| formula | symmetry | case | lab value | functional | remark | result |
|---|---|---|---|---|---|---|
| FeLa$_{2}$NaO$_{6}$ | R$\bar{3}$, rhombohedral | - | - | SevenNet-0 (machine-learned potential) | without LO-TO splitting | highest-frequency Γ mode without LO–TO splitting 565 cm^-1 |
| Ba$_{2}$BiO$_{6}$Ta | P4/mmm, tetragonal | - | - | DFT (LDA) | doubtful: it includes the strain energy of another functional's geometry | formation enthalpy -2.72 eV per atom |
| C$_{4}$NbTa$_{3}$ | Pm$\bar{3}$m, cubic | - | - | r2SCAN+D3(BJ)+SOC | - | compression modulus 340 GPa |
| Hf$_{3}$InN$_{4}$ | Pm$\bar{3}$m, cubic | - | - | PET-OMat-S (machine-learned potential) | - | polycrystalline longitudinal sound velocity 5.558 km s⁻¹; polycrystalline transverse sound velocity 3.084 km s⁻¹; Debye temperature (elastic) 445.8 K |
| perovskite CMgNi$_{3}$ | - | - | - | PET-OMat-S (machine-learned potential) | - | atomic volume 11.1 Å³ per atom |
| alpha-B | - | -0.75% uniaxial strain along [1-100] | unstrained B (phase not stated): band gap = 1.58 eV (300 K) | GLLB-SC | - | calculated E$_{gap}$ 1.90 eV |
| alpha-BMo | - | - | band gap = 0 eV (α, metallic, no gap) | DFT-r2SCAN | - | calculated E$_{gap}$ 0.00 eV |
| HfSiN2O | Cc | on the lattice of GeSiN2O | - | DFT-PBE | - | calculated E$_{gap}$ 3.56 eV |